- Ba2HfS2Se2(001) surface in I4/mmm, 16.2 Å thick layer: DFT-HSE06 electron affinity 3.74 eV